Calculated properties

| formula | space group | case | method | result |
|---|---|---|---|---|
| CuAl3 | R-3m | - | r2SCAN | Fermi-surface average of vF 10.50 10⁵ m/s |
| GeSi₅N₈ | Pm | -1.5% biaxial strain parallel to (001) | PBEsol | calculated bandgap energy 4.11 eV |